First-principles data

Calculations on a neutral sulfur vacancy defect (VS) (site 4 of 4) in ordered SnS₁.₂₅Te₀.₂₅Se₀.₅ (Cm) (24-atom supercell, referenced to the pure elements) with r2SCAN yield a defect formation energy of 1.58 eV. Calculations on a neutral boron self-interstitial (Bᵢ) in B6 P1 (R3̄m) (P-rich limit, 28-atom supercell) with r2SCAN yield a defect formation energy of 5.67 eV. With PBE+D3(BJ), we obtain for a neutral tantalum vacancy defect (VTa) (site 1 of 2) in ordered TaW₀.₅Mo₀.₅S₄ (Pmm2) (24-atom supercell, referenced to the pure elements) a defect formation energy of 6.38 eV. With r2SCAN, we obtain for a neutral arsenic vacancy defect (VAs) (site 5 of 7) in Al1 As7 In6 (P1) (28-atom supercell, referenced to the pure elements) a defect formation energy of 2.80 eV. With MACE-MPA-0 (machine-learned potential), we obtain for a neutral manganese vacancy defect (VMn) in Co1 Mn1 Sb6 (C2/m) (32-atom supercell, referenced to the pure elements) a defect formation energy of 1.04 eV. Calculations on a neutral Te interstitial in MoSeTe (P-6m2) (24-atom cell, from the pure elements) with PET-OMAD-S+D3(BJ) (machine-learned potential) yield a defect formation energy of 4.15 eV. Calculations on a neutral arsenic-on-indium antisite defect (AsIn) (next to 2 P and 2 Sb) in ordered InP₀.₅As₀.₂₅Sb₀.₂₅ (Pmm2) (32-atom supercell, referenced to the pure elements) with PBEsol yield a defect formation energy of 1.25 eV. With PET-OMat-S (machine-learned potential), we obtain for a neutral bromine vacancy defect (VBr) in ordered KBr₀.₅Cl₀.₅ (P4/mmm) (32-atom supercell, referenced to the pure elements) a defect formation energy of 3.57 eV. Calculations on a neutral strontium vacancy defect (VSr) in Ga1 La1 O4 Sr1 (Imm2) (biaxially strained by -1.5% in the (100) plane, supercell of 35 atoms, pure-element chemical potentials) with PBEsol yield a defect formation energy of 8.51 eV. With LDA, we obtain for a neutral phosphorus-on-boron antisite defect (PB) in B1 P1 (I4̄m2) (in-plane strain: +1.5% biaxial, plane: (001), cell size: 32 atoms, μ_B at the B-rich limit) (remark: doubtful: it includes the strain energy of another functional's geometry) a defect formation energy of 3.81 eV. Calculations on a neutral Hf vacancy in Hf3Si3N8 (R3) (28-atom cell, from the pure elements) with LDA (remark: doubtful: it includes the strain energy of another functional's geometry) yield a defect formation energy of 11.89 eV. With PBE, we obtain for a neutral Te vacancy in Ga2S2Te (I41md) (40-atom cell, from the pure elements) a defect formation energy of 2.01 eV. With PBE, we obtain for a neutral aluminum vacancy defect (VAl) (site 2 of 2) in defect chalcopyrite CdAl₂S₄ (35-atom supercell, referenced to the pure elements) (remark: doubtful: it includes the strain energy of another functional's geometry) a defect formation energy of 6.26 eV. Calculations on a neutral copper interstitial (Cuᵢ) in ordered W₀.₅Mo₀.₅SeTe (P3m1) (24-atom supercell, referenced to the pure elements) with SevenNet-0+D3(BJ) (machine-learned potential) yield a defect formation energy of 0.88 eV. With PBEsol, we obtain for a neutral nitrogen vacancy defect (VN) in C1 Hf1 N1 Zr1 (R3m) (28-atom supercell, referenced to the pure elements) a defect formation energy of 3.28 eV. With AM05, we obtain for a neutral barium self-interstitial (Baᵢ) in As9 Ba7 Ga4 (Pmmn) (40-atom supercell, referenced to the pure elements) (remark: doubtful: it includes the strain energy of another functional's geometry) a defect formation energy of 1.54 eV.